First-principles data

Crystal & Space group & Case & Method & Remark & Result \\
\hline
splitting of surface-bound NH3 into surface-bound NH2 and one hydrogen adatom on rhodium (211) precovered with methylcyclopentadienyl at an areal density of 1.7 nm⁻² & - & supercell area of 1.78 nm² & harmonic transition-state theory on optB88-vdW//rev-vdW-DF2 & the same calculation in rev-vdW-DF2 missed its lab check on clean surfaces' barriers; the layer has a lower arrangement that the search missed & lg(k_fwd/s⁻¹) at 200 °C 3.0; lg(k_fwd/s⁻¹) at 300 °C 4.5; lg(k_fwd/s⁻¹) at 400 °C 5.6; common logarithm of the rate constant of the back reaction in s⁻¹ per site, at 300 °C and unit coverages -0.2 \\
W substituting for Al at the Σ7 (321)[-111] symmetric tilt grain boundary in CsCl-type RuAl & - & substituting on the most open Al site, one solute atom per 1.00 nm² & DFT-r2SCAN & not checked against measurements & segregation energy relative to a substitutional site in bulk RuAl (negative = favorable segregation) 0.38 eV \\
amorphous InZnO_x (In/Zn = 1/5) & - & Zn atom (bonded to 4 O at 1.93 to 2.07 Å), defect-free, melt-quenched sample 5 & LAK on r2SCAN geometries & such values missed their lab check; a learned potential made the glass & ⁶⁷Zn NQCC (C_Q) -19.9 MHz \\
BaF2(s) & Fm-3m & etch reaction BaF2(s) + H2(g) → BaHF(g) + HF(g) & rev-vdW-DF2//r2SCAN+rVV10 & only r2SCAN+rVV10 has a lab check's verdict & ΔE_overall per atom removed 6.04 eV \\
near-surface B out-diffusion in Cu(100) & - & 1.7 B atoms/nm², from the lowest-energy site at a depth of 2.15–4.3 Å to the lowest-energy site within 2.15 Å below the surface & r2SCAN+rVV10 + harmonic transition-state theory on rescaled rev-vdW-DF2 geometries and vibrations & not checked against measurements; a whole plane shifted sideways, so it may depend on the slab's size & log₁₀(k/s⁻¹) at 200 °C 6.3; log₁₀(k/s⁻¹) at 300 °C 7.5; log₁₀(k/s⁻¹) at 400 °C 8.3 \\
monoclinic HfO2 & P21/c & tungsten at the hafnium position adjacent to carbon at the oxygen position (W_Hf–C_O), charge +1, spin 1/2, on the O site with 4 Hf at a mean 2.20 Å, about C1 symmetry, nucleus: W with 6 O at 1.89 to 2.25 Å and 1 C at 1.91 Å, part of the defect, 1.91 Å from the atom with the most spin & DFT-HSE06 & this charge is never the stable one & Voronoi spin population of the atom -0.024 electrons; s-orbital spin population in the atom's PAW sphere -0.010 electrons; d-orbital spin population in the atom's PAW sphere -0.027 electrons; f-projected spin magnetization within the atom's PAW sphere 0.007 electrons \\
ScBr3 on Al/Sc-terminated Al3Sc(111) with 10.3 preadsorbed H atoms/nm² & - & supercell area of 1.16 nm² & optB88-vdW//rev-vdW-DF2 & the same calculation in rev-vdW-DF2 missed its lab check on clean surfaces & surface binding energy of the adsorbate, Eb (negative if bound) -2.79 eV; ΔΔE_ads vs. clean surface (positive = weaker binding) 0.50 eV \\
the aqueous cleavage of the Si-Si bond of SiF3-SiH3 (a cluster model of silicon) by water (helped by NH3) & - & 3 further explicit waters, etchant at 1 mol/L, associative path & ωB97M-V/SMD//B3LYP-D4 & this method missed its lab check & electronic energy of the exit-channel complex relative to the separated-reactant asymptote -213.7 kJ/mol \\
AlN & - & scandium at the aluminum position adjacent to boron at the aluminum position (Sc_Al–B_Al), charge +1, spin 1/2, about Cs symmetry, nucleus: Al with 4 N at 1.86 to 1.89 Å, 1.89 Å from the atom with the most spin, mean of 2 alike & DFT-HSE06 & - & aluminum-27 nuclear quadrupole coupling eQV_zz/h -4.34 MHz; η 0.85; Voronoi spin population of the atom 0.000 electrons; s-orbital spin population in the atom's PAW sphere -0.003 electrons; site-projected net spin of p character (PAW sphere) -0.005 electrons; d-orbital spin population in the atom's PAW sphere 0.005 electrons \\
Ga_Ni in NiAl(100) (Al-terminated, site depth 1.4 Å) & - & - & r2SCAN+rVV10 on rescaled rev-vdW-DF2 geometries & the same calculation in rev-vdW-DF2 missed its lab check on pure metals; run without spin, though it may be magnetic; metastable, as the impurity lies over 1 eV lower away from the site; reference state: run without spin, though it may be magnetic & segregation energy relative to the equivalent site 4.3 Å below the surface (negative if this site is favored) -0.06 eV \\
aqueous conversion of [NbO(H2PO4)2(OH)(H2O)2] (distorted octahedral, singlet, ligand bound by 2 phosphoryl O, protonated at phosphoryl O ×4) to [NbO(H2PO4)(H3PO4)(OH)2(H2O)] (octahedral, singlet, ligand bound by 2 phosphoryl O, protonated at phosphoryl O ×5) & - & balanced by liquid water; ligand, in any protonation state: phosphate & PBE0-D3(BJ)/SMD//B3LYP-D4 with no outer waters & not checked against measurements & standard-state Gibbs free energy change (25 °C) 3.8 kJ/mol \\
bare Al(111) surface & - & N atom (in C6H14N; bonded to 2 C, and to Al of the surface) of the adsorbed product of the step SiH3(NiPr2) → SiH3* + NiPr2*, coverage 0.91 × 10¹⁴ cm⁻² & RPBE ΔSCF on r2SCAN+rVV10 geometries & not checked against measurements; the product may have lower forms & vacuum-referenced N 1s BE shift (adsorbate-free substrate's work function added) from the gas-phase SiH3(NiPr2) value for N with bonds to 2 C and Si -2.55 eV \\
2H-WSe2 & P63/mmc & nitrogen at the selenium position adjacent to chlorine at the selenium position (N_Se–Cl_Se), 2H polytype, at the measured lattice, charge 0, C3v symmetry, local vibrational mode: the highest of 3, 2-fold degenerate & DFT-r2SCAN & - & fractional contribution of the defect's nitrogen atom to the kinetic energy of the mode 0.96 \\
zinc-blende SiGe & - & silicon vacancy adjacent to tin at the germanium position (V_Si–Sn_Ge), an ordered alloy, charge -1, spin 1/2, about Cs symmetry, nucleus: Sn with 3 Si at 2.73 Å and 3 Ge at 2.94 to 3.02 Å, part of the defect, 3.02 Å from the atom with the most spin & DD-PBE0 on HSE06 geometries & sensitive to the k-mesh & Voronoi spin population of the atom 0.006 electrons \\
SrO & Fm-3m & (211) surface, 15.8 Å slab, relaxed in the 1×1 cell, cut between atomic planes 1.05 Å apart, with Sr and O outermost on both sides, for the Sr atom 1.51 Å below the outermost atom & DFT-r2SCAN & may depend on the slab's thickness & vertical shift from the bulk lattice site (positive towards the vacuum) 0.01 Å; magnitude of the lateral shift from the unrelaxed bulk position 0.10 Å; q_Bader 1.55 e; d_min(Sr-O) 2.464 Å \\
added Ni atom in a-Nb2O5 & - & averaged over the lowest-energy site in each cell & DD-PBE0 on r2SCAN geometries & not checked against measurements; a learned potential made the glass; charge or spin leaves the guest in some cells & ε(2+/+) − Ev 3.73 eV \\
α-phase Al2O3(0001), bare before modification, O replaced by 2 Cl, 2.9 per nm² & - & recoil ejection of AlCl from the surface, kick along the outward normal to the group fragment of 1 Al and 1 Cl as a whole with ligands that it shared with its neighbours, which has 3 Al-O and 1 Cl-Al bonds to the surface and whose Al lies 2.31 Å below the highest atom, 1.37 nm² cell at 0 K, one trajectory after a recoil of 22.56 eV & r2SCAN molecular dynamics & - & largest displacement in the slab (as the fragment of 1 Al and 1 Cl comes clear) 0.74 Å \\
interstitial rhodium impurity in amorphous hydrogenated silicon-rich nitride (SiN:H, 13% H) & - & charge state q = -1, electron chemical potential at midgap, average over the cells' most stable sites & r2SCAN+rVV10 on r2SCAN geometries & not checked against measurements; the glass is a bond-switching model & solution energy relative to bulk Rh 0.21 eV; solution energy (atomic Rh reference) -5.58 eV \\
pristine Ag(111) surface & - & reaction H2 → H* + H* (dissociative adsorption), 1.15 nm² supercell & transition-state theory on RPBE//r2SCAN+rVV10 & r2SCAN+rVV10 missed its lab check on barriers & log10 of the reaction rate per free site in s⁻¹ from the gas at 1 Torr and 100 °C -14.2; log10 of the reaction rate per free site in s⁻¹ from the gas at 1 Torr and 200 °C -10.3; log10 of the reaction rate per free site in s⁻¹ from the gas at 1 Torr and 300 °C -7.8; log10 of the reaction rate per free site in s⁻¹ from the gas at 1 Torr and 400 °C -5.9 \\
magnesium cluster (n = 3) on a bare MgO(100) substrate & - & lowest-energy flat-lying configuration & r2SCAN+rVV10 & - & d_min(Mg-Mg) in the cluster 3.00 Å; min. distance to a surface oxygen atom 2.14 Å; Bader charge transfer from the cluster to the support (positive when the cluster loses electrons) 0.52 e; Hirshfeld net spin population N↑ − N↓ of the cluster 0.1 Bohr magnetons; adhesion energy relative to the free cluster frozen in its supported geometry (positive = bound) 1.67 eV \\
decomposition of Si3H8* to SiH3SiH2SiH2* + H* over silicon-terminated TaSi2(10-12) with preadsorbed fluorine (15.7 atoms/nm²) & - & supercell area of 1.53 nm² & harmonic transition-state theory on optB88-vdW//rev-vdW-DF2 & the same calculation in rev-vdW-DF2 missed its lab check on clean surfaces' barriers; the surface itself rearranges; the layer rearranges into a lower form than its reference; an adsorbed state may be short-lived; it may split as it lands; the layer has a lower arrangement that the search missed; counts from the reactant's rearranged layer; the search may have missed a lower arrangement of the layer; may include a further rebuilding of the surface & lg(k_fwd/s⁻¹) at 200 °C 4.1; lg(k_fwd/s⁻¹) at 300 °C 5.6; lg(k_fwd/s⁻¹) at 400 °C 6.6 \\
reaction MoO2Br2* + B* → MoO2Br* + BBr* on Mo(110) precovered with 23.2 B per nm² & - & supercell area of 1.12 nm² & r2SCAN+rVV10//rev-vdW-DF2 & the same calculation in rev-vdW-DF2 missed its lab check on clean surfaces' barriers; a ligand has nearly left the adsorbed molecule & activation energy relative to the separately adsorbed reactants 0.93 eV \\
GaN & - & gallium vacancy adjacent to sulfur at the nitrogen position (V_Ga–S_N), charge +1, spin 3/2, about C3v symmetry, nucleus: Ga with 3 N at 1.92 to 1.93 Å and 1 S at 2.29 Å, 3.32 Å from the atom with the most spin, mean of 3 alike & DD-PBE0 on HSE06 geometries & the ground state is unsure; the isotropic part lacks core polarization & gallium-69 contact hyperfine constant -0.24 MHz; dipolar hyperfine coupling T(⁶⁹Ga) (A∥ = A_iso + 2T) 1.03 MHz \\
interstitial H in amorphous In-Ga-Sn-Zn oxide (In:Ga:Sn:Zn = 2:1:1:2) & - & 145-atom sample no. 4, Fermi level at the conduction band minimum, against ½H2 & HSE06 (relaxed in HSE06) & a learned potential made the glass; not checked against measurements & E_f at the most stable site (q = +1) -1.28 eV; formation energy at the most stable site in charge state -1 (hydride only at charge -1) 0.92 eV; lowest formation energy over all sites for a hydroxyl next to two trapped electrons at charge -1 0.28 eV \\